Computed values

At the MACE-MPA-0 (machine-learned potential) level, CsCdTlCl6 in P312, trigonal shows a formation energy of -1.3 eV/atom. At the DFT (LDA) level, Rb3KSe2 in P-4m2 shows a formation energy of -1.1 eV/atom. According to DFT-HSE06, Ti2CSi in Pmc2_1, orthorhombic has a formation energy of -0.6 eV/atom. According to DFT-HSE06, SrPAs in Cmcm, orthorhombic (remark: doubtful: it includes the strain energy of another functional's geometry) has a formation energy of -0.6 eV/atom. According to DFT-PBEsol, K2SnPbF6 in Pm, monoclinic has a formation energy of -2.5 eV/atom. At the LAK level, VSiGe in P3212 shows a formation energy of -0.2 eV/atom. At the r2SCAN+rVV10 level, InGa3AlAs2Sb3 in Cm, monoclinic shows a formation energy of -0.3 eV/atom. At the r2SCAN+SOC level, ZnGa4P4S in R3m, rhombohedral shows a formation energy of -0.6 eV/atom. At the DFT-PBEsol level, NaGaGeSe3S in P1, triclinic shows a formation energy of -0.6 eV/atom. At the LAK level, Ca3Ag2Ga in Cmmm, orthorhombic (remark: doubtful: it includes the strain energy of another functional's geometry) shows a formation energy of -0.3 eV/atom. According to DFT-HSE06, Ta4Al2CN in P-3m1, trigonal (remark: doubtful: it includes the strain energy of another functional's geometry) has a formation energy of -0.7 eV/atom. At the DFT-r2SCAN level, cubic zirconium(IV) nitride shows a formation energy of -1.8 eV/atom. According to DFT-PBEsol, WCu in Pmmn, orthorhombic has a formation energy of 0.3 eV/atom. At the DFT-HSE06 level, InB3P3Sb in P3m1 shows a formation energy of 0.1 eV/atom. At the DFT-HSE06 level, Sc3Pd2Ga in P4/mmm, tetragonal (remark: doubtful: it includes the strain energy of another functional's geometry) shows a formation energy of -0.9 eV/atom. At the DFT-r2SCAN level, Zn2SnSiBiAs3 in P1, triclinic shows a formation energy of -0.1 eV/atom. According to PET-MAD-S 1.6 (machine-learned potential), Cd2Be2SSe3 in Amm2, orthorhombic has a formation energy of -0.8 eV/atom. According to DFT (LDA), Cd2ScIn3O8 in R-3m, rhombohedral has a formation energy of -2.1 eV/atom. At the AM05 level, Mn9Co2Pt in P-3m1, trigonal (remark: doubtful: it includes the strain energy of another functional's geometry) shows a formation energy of 0.0 eV/atom. At the DFT-PBEsol level, NbZrTi2N4 in Pmm2, orthorhombic shows a formation energy of -1.7 eV/atom. At the SevenNet-l3i5 (machine-learned potential) level, Y2Mn4Sn3Si in Amm2 (remark: not the ground state) shows a formation energy of -0.3 eV/atom. According to DFT-r2SCAN, Mo2H in I41/amd has a formation energy of 0.1 eV/atom. At the DFT (LDA) level, Au3Sn4 in C2/m (remark: doubtful: it includes the strain energy of another functional's geometry) shows a formation energy of -0.2 eV/atom. At the r2SCAN+D3(BJ)-ATM+SOC level, CsMgAgS2 in Cmme, orthorhombic shows a formation energy of -1.3 eV/atom. At the DFT-r2SCAN level, SrSnS3 in C2/m shows a formation energy of -1.2 eV/atom. According to SG4, Sn5Ge2Si3 in Imm2, orthorhombic (remark: doubtful: it includes the strain energy of another functional's geometry) has a formation energy of 0.1 eV/atom. According to PET-OMAD-S (machine-learned potential), Cd7STe6 in R-3m, rhombohedral has a formation energy of -0.3 eV/atom. At the SG4 level, Cu2TiAs2 in P-3m1, trigonal shows a formation energy of -0.4 eV/atom. At the PET-OMat-S (machine-learned potential) level, BaSrBeAs2 in Cmc21 shows a formation energy of -0.9 eV/atom. At the SevenNet-0 (machine-learned potential) level, GaAl6P4As3 in R3m, rhombohedral shows a formation energy of -0.5 eV/atom. According to DFT-HSE06, Hf4ZrTiN4 in P2/m, monoclinic has a formation energy of -1.5 eV/atom. At the DFT-PBEsol level, NaTlSeTe in I2_12_12_1, orthorhombic shows a formation energy of -0.4 eV/atom.